Calculated properties

With HSE06, we obtain for Hf2V3Ni (R-3m) a lowest zone-center optical phonon frequency (negative if imaginary) of 116.2 cm-1.